Simulation summary

At the PBEsol+D3 level, SnGe3O8 (Cmmm) shows a hole effective mass mh* harmonically averaged over directions of 1.390 m_0.
According to LDA, Al2BiLaO6 (R32, no. 155) (remark: doubtful) has a hole effective mass mh* harmonically averaged over directions of 1.740 m_0.
At the PBE level, HfLi8O6 (R-3, no. 148) (under biaxial strain of +2% in the (0001) plane) shows a hole effective mass mh* harmonically averaged over directions of 1.264 m_0, a ΔE vs. the undeformed cell of 3.918 meV per atom and a mean in-plane normal stress in the tension-positive convention of 3.780 GPa.
According to PBEsol, lithium potassium molybdate (KLiMoO4) (Cm, no. 8) (remark: doubtful) has a hole effective mass mh* harmonically averaged over directions of 5.046 m_0.
At the WC level, LiRbH2 (P4/mmm, no. 123) shows a hole effective mass mh* harmonically averaged over directions of 0.672 m_0.
At the r2SCAN level, TiZr2HfO8 (R-3m, no. 166) shows a hole effective mass mh* harmonically averaged over directions of 0.744 m_0.
According to rVV10, Sc2Ge2Te5 (P-3m1, no. 164) (under biaxial strain of -3% in the (0001) plane, other dimensions fixed) (remark: doubtful) has a hole effective mass mh* harmonically averaged over directions of 0.684 m_0.
According to PBEsol, BiCu4LiO4 (C2, no. 5) has a hole effective mass mh* harmonically averaged over directions of 1.493 m_0, a G_VRH of 19.75 GPa and an E_Hill of 53.74 GPa.
According to RPBE, orthorhombic silicon diselenide has a hole effective mass mh* harmonically averaged over directions of 1.232 m_0.
According to PBEsol, NaH6SeO6F (R3, no. 146) (remark: doubtful) has a hole effective mass mh* harmonically averaged over directions of 4.556 m_0.
According to PBEsol, MgLiHBr2 (P2/m, no. 10) (remark: doubtful) has a hole effective mass mh* harmonically averaged over directions of 1.263 m_0.
At the PBEsol level, Al4N3F3 (C2, no. 5) (under biaxial strain of -2% in the (001) plane) shows a hole effective mass mh* harmonically averaged over directions of 1.736 m_0.
According to LDA, BaAlSiH (P3m1) (+0.5% biaxial strain in the (0001) plane) (remark: doubtful) has a hole effective mass mh* harmonically averaged over directions of 0.550 m_0.
At the GLLB-SC level, Si5Ge3 (P-43m) (-1.2% biaxial strain in the (111) plane) shows a hole effective mass mh* harmonically averaged over directions of 0.189 m_0.
According to PBE, rutile tin dioxide (under biaxial strain of +1% in the (001) plane) has a hole effective mass mh* harmonically averaged over directions of 1.491 m_0, a ΔE vs. the undeformed cell of 1.821 meV per atom and a mean in-plane normal stress in the tension-positive convention of 2.545 GPa.
According to r2SCAN, TlGaTeSe (P4/mbm) (remark: doubtful) has a hole effective mass mh* harmonically averaged over directions of 0.623 m_0.